DFT results

When MgZn2S3(100) [#36] (film 17.4 angstroms in thickness) is calculated with LAK, the ionization energy is 6.9 eV.